First-principles data

The (001) surface of GeSiO4 (P21/c) (4.7 Å film) was studied in SevenNet-l3i5 (machine-learned potential), where its E_surf equals 0.73 J m-2.